First-principles data

* C_N substitution in the TiN(001)/amorphous Al2O3/TiN(001) sandwich containing 5.2 extra O per nm², interface 1, first electrode layer from the oxide, 5 titanium neighbours, N = 8.6×10¹³ cm⁻²: r²SCAN (remark: one site in one model) length of the C atom's shortest bond, to Ti 2.070 Å, Bader charge of the C atom -1.74 e